{"formula": "Ti3Sn intermetallic", "sg": "No. 221", "case": "rhodium-for-titanium substitution, 1 out of 24", "xc": "BEEF-vdW", "DOS within ~0.4 eV of EF [states/eV per atom]": 1.484}
{"formula": "La2AgF8 (lanthanum silver fluoride)", "sg": "No. 12", "xc": "SevenNet-l3i5 (machine-learned potential)", "ΔEf [eV/atom]": -3.31}
{"formula": "Co4CuAl5", "sg": "P4/mmm", "case": "(101) surface, 11.1 Å film", "xc": "HSE12s", "calculated energy gap [eV]": 0.00}
{"formula": "IrCo5Ni intermetallic", "sg": "No. 8", "xc": "SOGGA", "DOS within ~0.4 eV of EF [states/eV per atom]": 1.239, "degree of spin polarisation around EF [%]": -48.43, "maximum spin magnetic moment on a single atom [μB]": 1.683}